DFT results

Calculations on a N–N defect pair (N_O–N_O) in bixbyite In2O3 (Ia-3) (charge +3, spin 1/2, about C1 symmetry, nucleus: In with 5 O at 2.09 to 2.20 Å and 1 N at 2.45 Å, 2.45 Å from the atom with the most spin) with r2SCAN on HSE06 geometries yield a quadrupolar coupling constant C_Q of ¹¹⁵In of 238 MHz and a Voronoi spin population of the atom of 0.024 electrons.